DFT results

Task: estimate the LAK on r²SCAN geometries result for an O atom (bonded to 1 Ga and 3 Zn; 2.97 Å from the defect) at interstitial H (charge +1; as a hydroxyl; nearest metals Zn at 2.4 Å, In at 2.6 Å, Zn at 2.6 Å, Zn at 2.8 Å and In at 2.9 Å) in a-InGaZnO4 at a low density of 5.24 g/cm³ (remark: such values missed their lab check; a learned potential made the glass; the sign means little, as η is near 1).
Answer: ¹⁷O NMR quadrupolar coupling parameter C_Q -2.36 MHz